DFT results

We ran PBEsol on VSiB (Cmcm) and found that its magnetic moment is 0.00 μB/atom.
When Mg2NiO3 (P-3m1) is calculated with r²SCAN (remark: the magnetic order is undecided), the magnetic moment is 0.33 μB/atom.
When GeSiB<sub>2</sub>As<sub>4</sub>O<sub>13</sub> (P1) is calculated with HSE06, the ΔE<sub>f</sub> is -1.77 eV per atom.
When indium(II) telluride-II (spin-orbit: if heavy) is calculated with the bands' velocities (r2SCAN, with PBEsol's spin-orbit correction), the r2SCAN plasma energy including any spin-orbit correction is 6.57 eV.
We ran r²SCAN on SrHf<sub>2</sub>N<sub>3</sub> (P-3m1) and found that its bulk modulus B is 196 GPa.
When Mn<sub>3</sub>Fe<sub>2</sub> (P4<sub>1</sub>32) is calculated with r²SCAN, the mass per unit volume is 7.00 g/cm^3, the energy relative to competing phases is 106 meV atom⁻¹, the E<sub>coh</sub> per atom is 3.70 eV per atom and the density of states at the Fermi energy is 0.83 per eV per atom.
When BaSrScTaO<sub>6</sub> (F-43m) is calculated with r²SCAN, the V/N is 13.6 Å³/atom.
When Ag2ZnSnS4 (I-4) is calculated with the Wannier-Mott model (on r2SCAN's masses and permittivity) (remark: by the Wannier-Mott model), the calculated excitonic binding energy entering the optical bandgap is 0.03 eV.